First-principles data

Al5AsSb4 (I-4), neutral H interstitial, 40-atom cell, from the pure elements by PET-OMat-S (machine-learned potential) -> ΔE<sub>f</sub> 1.13 eV
Hf<sub>2</sub>Ti<sub>2</sub>S<sub>5</sub>Se<sub>3</sub> (Pm), point defect V<sub>S</sub> (q = 0) (site 4 of 5), 24 atoms per supercell, pure elements as reference by rVV10 -> ΔE<sub>f</sub> 3.66 eV
NaBaIrH<sub>6</sub> (F-43m), point defect V<sub>Ba</sub> (q = 0), 72 atoms per supercell, pure elements as reference by SCAN+rVV10 (remark: doubtful: it includes the strain energy of another functional's geometry) -> ΔE<sub>f</sub> 8.86 eV
AgCu<sub>2</sub>Zn<sub>3</sub> (P4/mmm), point defect Ag<sub>Zn</sub> (q = 0) (14-fold site), 24 atoms per supercell, pure elements as reference by DFT (LDA) (remark: doubtful: it includes the strain energy of another functional's geometry) -> ΔE<sub>f</sub> 0.31 eV
Ta<sub>2</sub>WMo (F-43m), point defect V<sub>Mo</sub> (q = 0), 32 atoms per supercell, pure elements as reference by DFT (r2SCAN) -> ΔE<sub>f</sub> 4.60 eV
YbRu<sub>2</sub>Si<sub>2</sub> (I4/mmm), point defect V<sub>Si</sub> (q = 0), 25 atoms per supercell, pure elements as reference by MACE-MPA-0 (machine-learned potential) -> ΔE<sub>f</sub> 4.14 eV
La<sub>2</sub>Ni<sub>4</sub>GeSi<sub>3</sub> (P-4m2), point defect V<sub>La</sub> (q = 0), 30 atoms per supercell, pure elements as reference by DFT (LDA) (remark: doubtful: it includes the strain energy of another functional's geometry) -> ΔE<sub>f</sub> 5.02 eV
TaNbSi<sub>3</sub>C<sub>5</sub> (P3m1), point defect Ta<sub>i</sub> (q = 0), 40 atoms per supercell, pure elements as reference by PET-OMat-S (machine-learned potential) -> ΔE<sub>f</sub> 4.15 eV